Mg2Ge2S3Se (#166)
functional: DFT-r2SCAN
CBM effective mass: 0.29 m₀